{"formula": "KAlS2", "sg": "I-42d", "xc": "PBEsol", "ΔHf [eV atom⁻¹]": -1.3}
{"formula": "FeNi5", "sg": "P2/m", "xc": "HSE06", "volume [Å^3/atom]": 11}